Calculated properties

compound & symmetry & case & theory & remark & result \\
\hline
wurtzite AlN & P63mc & Hf on Al's site next to Zn on Al's site, in its lowest form at each charge & r2SCAN & not checked against measurements & relaxation volume of the defect with charge 0 11.2 Å3; rate of change of formation energy with (001) in-plane biaxial tensile strain at charge 0 -271 meV/%; rate of change of the formation energy with uniaxial-stress tensile strain along [100], q = 0, lowest value over orientations -98 meV/%; strain derivative of the defect formation energy for uniaxial stress along [100] (tensile strain positive), charge state 0, maximum over defect orientations -94 meV/% \\
a-GaZnO (Ga:Zn = 1:1) & - & O atom (bonded to 2 Ga and 1 Zn; 2.86 Å from the defect) at interstitial H (charge +1; as a hydroxyl; nearest metals Ga at 2.4 Å, Zn at 2.4 Å, Ga at 3.0 Å, Zn at 3.1 Å and Zn at 3.5 Å) & HSE06 on r2SCAN geometries & such values missed their lab check; a learned potential made the glass & C_Q(¹⁷O) -4.20 MHz \\
gas-phase protolysis TaHCp2(OH)2 + H2O → TaCp2(OH)3 + H2 & - & - & PW6B95-D3(BJ)//ωB97X-D3(BJ) & the same calculation in ωB97M-V missed its lab check on activation energies & ΔH‡ (298 K, singlet path, vs. separated reactants) 80.8 kJ mol⁻¹ \\
cubic WN & Pm-3m & bound C–vacancy pair, with the vacancy on the W site,, C with 5 neighboring W, incl. vacancy formation, μ_C from CH4 with H2 released, μ_W from pure W & RPBE on rescaled r2SCAN geometries & not checked against measurements & heat of solution without zero-point correction 4.39 eV; solution energy with zero-point vibrational energy (ZPVE) evaluated at the r2SCAN level 3.87 eV \\
an O vacancy with added 2 F near the interface of Al2O3 on 4H-SiC(0001) & - & 0.8 Å into the amorphous Al2O3 from interface 1, the Si face, (0001), of 4H-SiC against Al2O3 & r2SCAN & one site in one model; a lower structure may be missing; includes a wider rearrangement of the stack; not checked against measurements & binding energy (positive if bound) relative to 2 free F atoms (Fermi level at the VBM of 4H-SiC) 9.95 eV \\
gaseous RuClF(CO)3 & - & - & ωB97X-D3(BJ) & - & net dipole moment 5.67 D \\
zinc-blende GaP & - & copper dopant on a gallium site (CuGa), charge 0, spin 1, about C3v symmetry, nucleus: P with 4 Ga at 2.36 to 2.37 Å, 5.98 Å from the atom with the most spin, mean of 3 alike & r2SCAN on HSE06 geometries & sensitive to the k-mesh & ∫(ρ↑ − ρ↓) dV over the atom's Voronoi cell 0.021 electrons \\
initially clean GaAs(110) after adsorption of 2.2 O atoms per nm² & - & removal of one surface atom as Ga(g), simulation cell with a 1.35 nm² cross-section parallel to the surface & RPBE//r2SCAN+rVV10 & not checked against measurements; a rebuilt layer, which a real surface needn't reach; an upper bound & lowest-energy removal cost among the sites examined, any ligands taken off the surface 5.29 eV \\